DFT results

With rev-vdW-DF2, we obtain for MoO2Cl adsorbed on Mo/N-terminated β-Mo2N(001) a nearest-neighbor distance from adsorbate Mo to surface Mo of 2.73 Å, a d_min(Cl–Mo), adsorbate Cl to surface Mo of 2.54 Å, a d_min(O–Mo), adsorbate O to surface Mo of 2.00 Å, an adsorbate Mo–Cl bond length of 2.42 Å and a r_max(Mo–O), adsorbate-internal bonds of 1.83 Å. With rev-vdW-DF2, we obtain for MoF6 adsorbed on Mo(110) (remark: an adsorbed state has a lower form, perhaps behind a barrier) a nearest-neighbor distance from adsorbate Mo to surface Mo of 3.34 Å, a d_min(F–Mo), adsorbate F to surface Mo of 2.04 Å and a r_max(Mo–F), adsorbate-internal bonds of 2.07 Å.